Calculated properties

Within LC-ωPBE-D3(BJ)/SMD//B3LYP-D4, the aqueous cleavage of the Si-Si bond of Si(OH)3-SiH2SiH3 (a cluster model of silicon) by OH⁻ (3 further explicit waters, etchant at 1 mol/L, associative path) (remark: this method missed its lab check) is found to have a ΔG of the product complex vs. separated reactants (25 °C) of -101.6 kJ/mol. The point defect Mn_Ge in diamond-cubic Ge (at the measured lattice, charge -1, spin 2, about Cs symmetry, nucleus: Ge with 3 Ge at 2.43 to 2.45 Å and 1 Mn at 2.50 Å, 2.5 Å from the atom with the most spin) was studied in HSE06 (remark: the isotropic part lacks core polarization), where its ⁷³Ge A-tensor principal component with the smallest absolute value equals 10.0 MHz, its ⁷³Ge principal hyperfine coupling constant of intermediate magnitude equals 10.1 MHz and its principal ⁷³Ge HFCC of greatest magnitude equals 19.0 MHz. Within optB88-vdW//rev-vdW-DF2, the dissociation of adsorbed CH3CH2CH2 into adsorbed CH3CH2CH and H on Rh(100) (remark: the same calculation in rev-vdW-DF2 missed its lab check) is found to have an energy barrier for the surface reaction from the adsorbed initial state of 0.28 eV. CH3CCH3(a) → CH3CCH2(a) + H(a) on the Al-terminated (10-11) face of Ni2Al3 was studied in harmonic transition-state theory on r2SCAN+rVV10//rev-vdW-DF2 (remark: the same calculation in rev-vdW-DF2 missed its lab check on barriers), where its lg(k_fwd/s⁻¹) at 200 °C equals 2.8, its lg(k_fwd/s⁻¹) at 300 °C equals 4.6, its lg(k_fwd/s⁻¹) at 400 °C equals 5.9 and its log10 of the reverse reaction rate per site in s⁻¹ at unit coverages and 300 °C equals 2.9.